Calculated properties

When GaSbSe₂Te [#160] is calculated with LDA (remark: doubtful: the cell is unstable against strain in DFT), the stiffness matrix element C11 is 80.59 GPa, the stiffness matrix element C12 is 49.56 GPa, the stiffness matrix element C13 is 36.33 GPa, the stiffness matrix element C33 is 55.10 GPa and the stiffness matrix element C44 is -0.84 GPa. We ran GGA-PBEsol on GaAl₃O₆ [#146] (+2% uniaxial strain along [11-20]) and found that its a is 4.835 Å, its lattice constant c is 13.07 Å, its D_calc is 4.585 g/cm3, its avg. NN distance r_NN is 1.875 Å, its min. Ga–1NN distance is 1.909 Å and its longest center-to-vertex distance in the Ga coordination polyhedron is 2.124 Å. We ran GGA-PBE on wurtzite GaP [P63mc] (+2.4% uniaxial strain along [11-20]) (remark: doubtful) and found that its average high-frequency dielectric constant is 10.46. Measurements on unstrained GaP (zincblende, F-43m) find an electronic permittivity of 9.03. When Hf₂SSe₃ [#156] is calculated with PBE+D3(BJ), the average volume per atom is 23.5 Å³/atom. When Cd₈S₃Se₅ [#12] is calculated with GGA-PBE, the average volume per atom is 22.4 Å³/atom. We ran GGA-PBEsol on MoReS₂Te₂ [#44] (-1% biaxial strain in the (010) plane) and found that its average volume per atom is 21.1 Å³/atom. When BaHg [#221] is calculated with PET-OMAD-S (machine-learned potential), the formation energy is -0.54 eV per atom. We ran GGA-PBE on Sr₂ZrTiO₆ [#123] (at 1.5 GPa) and found that its average volume per atom is 13.3 Å³/atom. When InGaP₂ [#31] is calculated with GGA-PBE (remark: doubtful), the average high-frequency dielectric constant is 11.23 and the mean long-wavelength refractive index is 3.351. When Sn₂CGe [#8] is calculated with PET-MAD-S 1.6 (machine-learned potential), the bulk modulus B is 74 GPa. We ran r²SCAN+D3(BJ) on Mo₂S₂SeTe [#156] and found that its average volume per atom is 20.2 Å³/atom. We ran PBE+D3(BJ) on Ga2AlBAs4 [Pm] (+1.5% uniaxial strain along [100]) and found that its hole conductivity effective mass (directional harmonic mean) is 0.138 m_0, its strain energy per atom is 1.459 meV per atom and its applied uniaxial stress (σ > 0 for tension) is 1.572 GPa. When orthorhombic cesium calcium iodide is calculated with revPBE, the calculated band gap is 3.74 eV. When TaVN₂ [#174] is calculated with GGA-PBE, the average volume per atom is 10.6 Å³/atom. We ran PET-OMAD-S (machine-learned potential) on Ta₂MoCN₂ [#38] (+2.4% shear strain between [001] and [100]) and found that its strain energy per atom is 3.517 meV per atom and its σ_shear is 4.162 GPa. We ran SCAN on InScN₂ [#122] (remark: doubtful: it includes the strain energy of another functional's geometry) and found that its energy per atom referenced to the P3m1 structure is 27.46 meV per atom. We ran r²SCAN+rVV10 on ZnGeN₂ (zinc germanium nitride) [#187] and found that its DOS near E_F (about ±0.2 eV) is 0.347 states/eV per atom and its ⟨v_F⟩ is 3.361 10⁵ m/s. We ran LDA+SOC on Cu2PF [P-4m2] and found that its DOS near E_F (about ±0.2 eV) is 0.252 states/eV per atom and its ⟨v_F⟩ is 6.629 10⁵ m/s. When Mn₃VGeO₇ [#173] is calculated with PBE+U, the average volume per atom is 12.3 Å³/atom. When AlB2N3 [Cm] (-1.2% biaxial strain in the (001) plane) is calculated with rev-vdW-DF2, the hole conductivity effective mass (directional harmonic mean) is 1.093 m_0, the strain energy per atom is 4.899 meV per atom and the mean in-plane stress σ_∥ (positive = tensile) is -7.013 GPa. When Ta₃Hf₅Si₈ [#25] is calculated with GGA-PBEsol, the calculated band gap is 0.00 eV. We ran GGA-PBE on W₄Mo₃N₇ [#187] (+1.2% biaxial strain in the (11-20) plane) and found that its DOS near E_F (about ±0.4 eV) is 0.566 states/eV per atom. When rock-salt cerium monosulfide (on the lattice of LaS) is calculated with GGA-PBEsol (remark: doubtful), the net spin moment is 0.33 μB per atom. We ran r²SCAN on ZrNbN₂ [#123] and found that its a is 3.180 Å, its lattice constant c is 4.502 Å, its D_calc is 7.737 g/cm3 and its avg. NN distance r_NN is 2.249 Å.